Within HSE06 hybrid DFT, MgHgZn2S4 in R3m is found to have a volume of 22.1 Å³ per atom.
Within CAM-B3LYP, SrCaSi in P-62m is found to have a calculated band gap of 3.40 eV.
Within DSH, La substituting for Sr in Na2SrO2 in P-3m1 (1 in 6) is found to have a calculated widest gap near the Fermi level of 4.236 eV and a calculated gap between filled and empty levels of 0.000 eV.
Neutral Sn on the Ge site (SnGe) in SnGeTe3 in P-31m (30-atom simulation cell, with respect to the elemental phases) was studied in rVV10, where its formation energy equals 0.02 eV.